Calculated properties

[MACE-MPA-0 (machine-learned potential)] hexagonal CaHgO2 in P6_3/mmc: lowest ω_opt(Γ) (< 0 if imaginary) = 21.44 1/cm
[PET-OMat-S (machine-learned potential)] Co2AgCu2Al5 in Cm: lowest ω_opt(Γ) (< 0 if imaginary) = 84.53 1/cm
[GGA-PBEsol] orthorhombic Zr2MoGe6 in C222: lowest ω_opt(Γ) (< 0 if imaginary) = 91.37 1/cm
[GGA-PBEsol] tetragonal Sc2TiZn3 in P4/mmm: lowest ω_opt(Γ) (< 0 if imaginary) = 111.4 1/cm